{"formula": "ZrAgGa", "sg": "I4mm, tetragonal", "xc": "LDA", "volume [Å³/atom]": 17.0}
{"formula": "BaMgGa3", "sg": "I-4m2, tetragonal", "xc": "vdW-DF2", "DOS near EF (about ±0.2 eV) [states/eV per atom]": 0.415}
{"formula": "ZrTi2O", "sg": "Cmmm", "xc": "LDA", "heat of formation [eV atom⁻¹]": -1.72}
{"formula": "HfIr", "sg": "Pmma, orthorhombic", "xc": "AM05", "lowest zone-center optical phonon frequency (negative if imaginary) [cm^-1]": 46.88}
{"formula": "Cs2Na2OI2", "sg": "I4/mmm, tetragonal", "xc": "r2SCAN", "electron band mass [mₑ]": 0.33}
{"formula": "RhAl7", "sg": "P4/mmm", "xc": "r2SCAN", "ab-plane electron-phonon resistivity at 300 K [micro-ohm cm]": 5.887, "phonon resistivity ρph parallel to c at T = 300 K [micro-ohm cm]": 10.72, "electron-phonon mass enhancement parameter λ": 0.372, "conduction-electron mean free path at 300 K [nm]": 13.63}
{"formula": "HfTiMnAu", "sg": "P4mm", "xc": "r2SCAN", "DOS near EF (about ±0.2 eV) [states/eV per atom]": 0.748, "average Fermi velocity [10⁵ m/s]": 3.443}
{"formula": "ScZrTaO6", "sg": "P42nm, tetragonal", "case": "(001) biaxial strain, ε = -1.2%", "xc": "HSE06+BSE", "binding energy of the lowest zero-momentum exciton [eV]": 0.429, "n_BSE(589 nm)": 2.282}